Task: estimate the DFT (r2SCAN) result for the (100) surface of Cd3SSe2 in I-4m2 (6.5 Å film).
Answer: ionization potential 5.91 eV

Task: estimate the DFT (LDA) result for an atomically thin sheet of Mo1 S4 W1 in Cm (1-layer-thick film).
Answer: ionization potential 5.82 eV

Task: estimate the DFT (LDA) result for an atomically thin sheet of B1 N1 in P6̄m2 (3 layers thick).
Answer: ionization potential 6.04 eV

Task: estimate the DFT (LDA) result for a (101̄0)-oriented Mg6 S3 Se1 Te2 surface in P31m (12.8 Å thick film).
Answer: ionization potential 6.21 eV